Simulation summary

C7H12O4 (P-1) by r2SCAN+rVV10 => electron effective mass at 13° from [110] 8.8 m_0, electron effective mass at 15° from [1−10] 10 m_0, electron mass 9° off the ab-plane normal 49 m_0
KSH (potassium hydrogen sulfide) (P2$_1$/m) by r²SCAN => electron effective mass at 13° from [101] 0.54 m_0, electron effective mass perpendicular to that direction 0.40 m_0
Na$_4$Ca$_2$TiP$_4$ (Cc) by r²SCAN => electron effective mass at 21° from [101] 0.60 m_0, electron effective mass perpendicular to that direction 1.1 m_0
C$_2$H$_4$K$_2$N$_8$O$_2$ (P2$_1$/c) by r2SCAN+rVV10 => conduction-band effective mass along a 7.2 m_0, electron effective mass along the b axis 19 m_0, conduction-band effective mass normal to the (001) plane 30 m_0
Na$_4$Er$_3$YSe$_8$ (R-3m) by r2SCAN+rVV10 => ab-plane effective electron mass 0.47 m_0, conduction-band effective mass along c 0.71 m_0
KSb2 (C2/m) by r2SCAN+rVV10 => electron effective mass along the b axis 0.083 m_0, electron eff. mass (2° off the (100) normal) 0.29 m_0, electron effective mass m$_e$* at 2° from c 1.2 m_0
MnHfBr$_6$ (P-31c) by r2SCAN+U+rVV10 => ab-plane effective electron mass 2.6 m_0, conduction-band effective mass along c 22 m_0
ordered Hf$_{0.5}$Ti$_{0.5}$O$_2$ (I4$_1$md) by r²SCAN => ab-plane effective electron mass 2.7 m_0, conduction-band effective mass along c 3.9 m_0